Formula  Space group  System  Functional  Remark  Surface energy [J/m2]
orthorhombic Ir<sub>3</sub>Fe<sub>5</sub>  Cmmm, no. 65  (010) face  r²SCAN  -  2.47
rhombohedral CoCsF<sub>6</sub>  R-3m, no. 166  (11-1) face  r²SCAN  -  0.07
rhombohedral Ni<sub>7</sub>Ca<sub>3</sub>B<sub>2</sub>  R-3m, no. 166  (10-14) face, no spin  r²SCAN  -  1.48
monoclinic ordered Hf<sub>2.5</sub>Zr<sub>0.5</sub>C<sub>2</sub>  C2/m, no. 12  (100) face  r²SCAN  -  1.69
rhombohedral Ba<sub>3</sub>Sb<sub>2</sub>O<sub>8</sub>  R-3m, no. 166  (01-15) face  r²SCAN  -  0.61
monoclinic CuCo<sub>2</sub>Fe<sub>8</sub>  C2/m, no. 12  (010) face  r²SCAN  -  2.50
CaNi4In6  I-42m  (111) surface, no spin  r²SCAN  -  1.20
monoclinic Fe<sub>13</sub>Ge<sub>2</sub>  C2/m, no. 12  (10-1) face  r²SCAN  -  2.34
monoclinic WZrO<sub>4</sub>  P2/c, no. 13  (221) face  r²SCAN  perhaps lowered by a distortion  0.78
rhombohedral Cd<sub>2</sub>AgLi<sub>6</sub>  R-3m, no. 166  (13-41) face  r²SCAN  -  0.66
NaAu3O4  Pm-3n  (210) surface  r²SCAN  -  0.74
rhombohedral Al<sub>3</sub>NiZr<sub>2</sub>  R-3m, no. 166  (01-15) face  r²SCAN  -  2.02
TiV5  P-1  (011) surface  r²SCAN  -  2.50
C15 Laves phase V<sub>2</sub>Ta  -  (210) face  r²SCAN  -  2.99
Ti3SnO  Pm-3m  (310) surface  r²SCAN  -  1.41
orthorhombic W<sub>2</sub>B<sub>3</sub>  Imm2, no. 44  (015) face  r²SCAN  -  2.85
triclinic ordered TeBrCl  P1, no. 1  (-111) face  r²SCAN+rVV10  -  0.23
anti-rutile Ti<sub>2</sub>N  -  (310) face  r²SCAN  -  2.61
orthorhombic PdTi martensite  -  (001) face  r²SCAN  -  1.68
BaAuO2  C2/m  (20-1) surface  r²SCAN  may be polar  0.70
C15 Rh<sub>2</sub>La  -  (311) face  r²SCAN  -  1.58
tetragonal Al<sub>3</sub>Fe<sub>2</sub>  I4/mmm, no. 139  (001) face  r²SCAN  -  1.21
triclinic MoLi<sub>3</sub>O<sub>4</sub>  P-1, no. 2  (10-1) face  r²SCAN  -  0.57
orthorhombic CuNaS<sub>2</sub>  Cccm, no. 66  (311) face  r²SCAN  -  0.21
2H-WTe2  P63/mmc  (0001) surface  r²SCAN+rVV10  -  0.20
rhombohedral SiAsTe<sub>3</sub>  R-3, no. 148  (0001) face  r²SCAN+rVV10  -  0.15
rhombohedral CuPd<sub>3</sub>Ca<sub>2</sub>  R-3m, no. 166  (0001) face  r²SCAN  -  1.19
Fe<sub>2</sub>W Laves phase  -  (10-12) face  r²SCAN  -  2.91
tetragonal BeMgS<sub>2</sub>  I-42d, no. 122  (102) face  r²SCAN  -  0.63
orthorhombic BiMg<sub>2</sub>N  Imma, no. 74  (101) face  r²SCAN+rVV10  -  0.84
rhombohedral Be<sub>2</sub>BO<sub>3</sub>F  R-3c, no. 167  (0001) face  r²SCAN  may be polar  2.05
cubic CoBa<sub>2</sub>H<sub>6</sub>  Fm-3m, no. 225  (111) face  r²SCAN  -  0.45